We ran PBE+D3(BJ) on a sheet of AlOCl (Pmmn) (1 layer) and found that its cleavage energy is 0.23 J/m2.